First-principles data

Compound, Symmetry, Theory, Mass per unit volume [g/cm³], Formation energy with respect to competing phases [meV per atom], Cohesive energy per atom [eV atom⁻¹]
Na4Sn4(C2O4)3F6, P-1, r²SCAN, 3.55, 114, 4.99
Li2MgS2, P-3m1, r²SCAN, 2.11, 21, 3.71